crystal & symmetry & case & method & result \\
\hline
defect zinc-blende Si$_{3}$P$_{4}$ (100) & - & Si termination above 2 P and, on the other side, 2 P termination above 2 Si & r²SCAN & average surface energy of the two slab faces 0.83 J m-2; onset of empty surface states below the bulk CB edge 0.10 eV; mean tensile surface stress averaged over in-plane directions 1.1 N/m \\
ErIrGe$_{2}$ (001) & Immm, orthorhombic & 2 Er termination above 2 Ge and, on the other side, 2 Ge termination above 2 Ir & r²SCAN & average surface energy of the two slab faces 1.36 J m-2; mean tensile surface stress averaged over in-plane directions -0.1 N/m \\
Zr$_{4}$Co$_{4}$Ge$_{7}$ (101) & I4/mmm, tetragonal & Zr$_{2}$Ge$_{2}$ termination above 2 Co and, on the other side, 2 Co termination above ZrGe$_{3}$ & r²SCAN & average surface energy of the two slab faces 1.75 J m-2; mean tensile surface stress averaged over in-plane directions 0.9 N/m \\
ZrRh3B & Pm-3m & (110) surface, ending in 2 Rh over ZrRhB and, on the other side, ending in ZrRhB over 2 Rh & r²SCAN & average surface energy of the two slab faces 2.46 J m-2; mean tensile surface stress averaged over in-plane directions 2.2 N/m \\
HoCu4Ag(110) & F-43m, #216 & terminated by 2 Cu over HoCu2Ag and, on the other side, terminated by HoCu2Ag over 2 Cu & r²SCAN & average surface energy of the two slab faces 1.66 J m-2; mean tensile surface stress averaged over in-plane directions 0.9 N/m \\
Ga$_{7}$BN$_{8}$ (021) & Cm, monoclinic & Ga$_{3}$BN$_{4}$ termination above Ga$_{4}$N$_{3}$ and, on the other side, N termination above Ga$_{4}$N$_{3}$ & r²SCAN & average surface energy of the two slab faces 1.57 J m-2; offset of occupied surface levels above the VB edge 0.16 eV; onset of empty surface states below the bulk CB edge 0.42 eV; mean tensile surface stress averaged over in-plane directions -1.1 N/m \\
Yb2MnS4 & Fd-3m & (100) surface, ending in half a plane of Mn over Yb2S4 & r²SCAN & average surface energy of the two slab faces 0.61 J m-2; mean tensile surface stress averaged over in-plane directions 1.6 N/m \\
Ba$_{4}$Si$_{2}$Te$_{5}$Se$_{3}$ (001) & P1, triclinic & Ba termination above Te & r²SCAN+rVV10 & average surface energy of the two slab faces 0.43 J m-2; mean tensile surface stress averaged over in-plane directions 0.3 N/m \\
FeIr$_{3}$ (101) & I4/mmm, tetragonal & Fe termination above Ir and, on the other side, Ir termination above Ir and Ir & r²SCAN & average surface energy of the two slab faces 2.92 J m-2; mean tensile surface stress averaged over in-plane directions 2.3 N/m \\
La$_{4}$IrSe$_{2}$S (001) & P2/m, monoclinic & half a plane of La termination above La and IrS and, on the other side, half a plane of La termination above 2 Se & r²SCAN+rVV10 & average surface energy of the two slab faces 1.28 J m-2; mean tensile surface stress averaged over in-plane directions -0.1 N/m \\
Ca$_{11}$InSb$_{9}$ (011) & Iba2, orthorhombic & Ca termination above Ca, Sb, CaInSb$_{2}$, 2 Ca, Sb, Sb, Ca, Ca and Sb and, on the other side, Sb termination above 3 Ca, Sb, Sb and CaSb & r²SCAN+rVV10 & average surface energy of the two slab faces 0.84 J m-2; mean tensile surface stress averaged over in-plane directions 0.6 N/m \\
Y$_{3}$Zn$_{9}$Al$_{2}$ (011) & Immm, orthorhombic & Zn termination above Zn and YZnAl and, on the other side, Zn termination above YZnAl & r²SCAN & average surface energy of the two slab faces 1.28 J m-2; mean tensile surface stress averaged over in-plane directions -0.2 N/m \\